Simulation summary

At the transition-state theory on r²SCAN+rVV10 level, the reaction [C4H3S]* + Ru(EtCp)2 → EtCp* + [C4H3S]Ru(EtCp)* (Ru(EtCp)2 = bis(ethylcyclopentadienyl)ruthenium) at a full inhibitor layer of thiophene (bound by thiophene → C4H3S* + ½ H2; 3.9 per nm²), less one molecule per cell, on bare TiN(100) (1.78 nm² cell, gas at 10 Pa) (remark: not checked against measurements; from a constrained structure, not a true saddle; the final products' energy is unknown; with estimated vibrations) shows a log10 of the net rate per site in s⁻¹, ignoring competing reactions (150 °C) of -32.5, a log10 of the net rate per site in s⁻¹, ignoring competing reactions (250 °C) of -26.5 and a log10 of the net rate per site in s⁻¹, ignoring competing reactions (350 °C) of -22.3. According to transition-state theory on r²SCAN+rVV10, the reaction C6H12BO3* + H* → C6H13BO3 at a full inhibitor layer of pinacolborane (bound by HBpin + H* → BC6H12O2* + H2; 2.8 per nm²) on a-SiO$_{2}$ (4.1 OH/nm²) (1.45 nm² cell) (remark: this method missed its lab check on layers' densities and losses; one patch of a glass that a learned potential made; the loss may only thin the layer; the reference surface relaxed to a lower form; the slab has a lower form) has a log10 of the net rate per site in s⁻¹, ignoring competing reactions (150 °C) of -8.3, a log10 of the net rate per site in s⁻¹, ignoring competing reactions (250 °C) of -4.3, a log10 of the net rate per site in s⁻¹, ignoring competing reactions (350 °C) of -1.6 and a log10 of the net rate per site in s⁻¹, ignoring competing reactions (450 °C) of 0.3. At the transition-state theory on optB88-vdW//r²SCAN+rVV10 level, the reaction MoO2Cl2 → MoO2Cl* + Cl* at a full inhibitor layer of benzaldehyde (bound by benzaldehyde → C7H5O* + ½ H2; 2.0 per nm²), less one molecule per cell, on bare Mo(110) surface (1.54 nm² cell, gas at 10 Pa) (remark: not checked against measurements; an upper limit; with estimated vibrations) shows a log10 of the net rate per site in s⁻¹, ignoring competing reactions (250 °C) of 4.2, a log10 of the net rate per site in s⁻¹, ignoring competing reactions (400 °C) of 4.2 and a log10 of the net rate per site in s⁻¹, ignoring competing reactions (550 °C) of 4.1. At the transition-state theory on ωB97M-V//r²SCAN+rVV10 level, the reaction aniline → NHPh* + H* (by N-H scission, opening one of the surface's Si-Si bonds) on Si(110) covered by a monolayer of hydrogen (one atom bound to each uppermost Si) (1.25 nm² cell, gas at 10 Pa) (remark: r2SCAN+rVV10 missed its lab check on sticking probabilities; the product can fall back, so it assumes a further step that takes 1 s) shows a log10 of the net rate per site in s⁻¹, ignoring competing reactions (150 °C) of -13.7, a log10 of the net rate per site in s⁻¹, ignoring competing reactions (250 °C) of -11.5, a log10 of the net rate per site in s⁻¹, ignoring competing reactions (350 °C) of -11.4 and a log10 of the net rate per site in s⁻¹, ignoring competing reactions (450 °C) of -11.6. At the transition-state theory on optB88-vdW//r²SCAN+rVV10 level, the reaction aniline → NHPh* + H* (by N-H scission) on amorphous HfO$_{2}$ slab terminated by 6.7 F per nm² (1.19 nm² cell, gas at 10 Pa) (remark: r2SCAN+rVV10 missed its lab check on sticking probabilities; includes a rearrangement of the surface; one patch of a glass that a learned potential made; the product can fall back, so it assumes a further step that takes 1 s; the slab has a lower form; with estimated vibrations) shows a log10 of the net rate per site in s⁻¹, ignoring competing reactions (150 °C) of -13.7, a log10 of the net rate per site in s⁻¹, ignoring competing reactions (250 °C) of -11.5, a log10 of the net rate per site in s⁻¹, ignoring competing reactions (350 °C) of -11.6 and a log10 of the net rate per site in s⁻¹, ignoring competing reactions (450 °C) of -11.9. According to transition-state theory on rev-vdW-DF2//r²SCAN+rVV10, the reaction [C2H3O2]* + AlMe3 → Me* + [C2H3O2]AlMe2* (AlMe3 = trimethylaluminium) at a full inhibitor layer of acetic acid (bound by AcOH → C2H3O2* + ½ H2; 7.6 per nm²) on bare Ru(0001) surface (1.57 nm² cell, gas at 10 Pa) (remark: not checked against measurements; a chelated product may be lower; the product can fall back, so it assumes a further step that takes 1 s; with estimated vibrations) has a log10 of the net rate per site in s⁻¹, ignoring competing reactions (150 °C) of -14.3, a log10 of the net rate per site in s⁻¹, ignoring competing reactions (250 °C) of -11.8 and a log10 of the net rate per site in s⁻¹, ignoring competing reactions (350 °C) of -10.1. At the transition-state theory on optB88-vdW//r²SCAN+rVV10 level, the reaction HfCl4 → HfCl3* + Cl* (opening one of the surface's Si-N bonds) on amorphous Si$_{3}$N$_{4}$ functionalized with fluorine at 4.3 atoms/nm² and NH at 4.3 groups/nm² (1.16 nm² cell, gas at 10 Pa) (remark: r2SCAN+rVV10 missed its lab check on sticking probabilities; its edge-sharing tetrahedra may be unusually reactive; one patch of a glass that a learned potential made; the product can fall back, so it assumes a further step that takes 1 s; the saddle covers only part of the step; the slab has a lower form; with estimated vibrations) shows a log10 of the net rate per site in s⁻¹, ignoring competing reactions (150 °C) of -8.5, a log10 of the net rate per site in s⁻¹, ignoring competing reactions (250 °C) of -9.6, a log10 of the net rate per site in s⁻¹, ignoring competing reactions (350 °C) of -10.3 and a log10 of the net rate per site in s⁻¹, ignoring competing reactions (450 °C) of -10.8. At the transition-state theory on HSE06-D3(BJ)//r²SCAN+rVV10 level, the reaction OH* + PhSH → SPh* + H2O (PhSH = benzenethiol) on amorphous Al2O3 with 7.2 OH per nm² (1.11 nm² cell, gas at 10 Pa) (remark: r2SCAN+rVV10 missed its lab check on sticking probabilities; a lower path may exist; one patch of a glass that a learned potential made; the slab has a lower form) shows a log10 of the net rate per site in s⁻¹, ignoring competing reactions (150 °C) of 1.0, a log10 of the net rate per site in s⁻¹, ignoring competing reactions (250 °C) of 0.6, a log10 of the net rate per site in s⁻¹, ignoring competing reactions (350 °C) of 0.1 and a log10 of the net rate per site in s⁻¹, ignoring competing reactions (450 °C) of -0.2.